compound & space group & functional & result \\
\hline
Ba$_4$Au$_3$Ge & Pmm2, no. 25 & DFT (r2SCAN) & Ba 5p PDOS per atom integrated over occupied states 6.0; E$_F$-referenced center of mass of the occupied Ba 5p partial DOS -14.22 eV; Au 5d PDOS per atom integrated over occupied states 9.8; E$_F$-referenced center of mass of the occupied Au 5d partial DOS -4.61 eV; Ge 4s PDOS per atom integrated over occupied states 1.8; E$_F$-referenced center of mass of the occupied Ge 4s partial DOS -7.78 eV \\
Li$_3$Fe(CO$_3$)(PO$_4$) & P2$_1$/m, no. 11 & r²SCAN+U & O 2p PDOS per atom integrated over occupied states 5.0; occupied O 2p band centre relative to the VBM -4.65 eV \\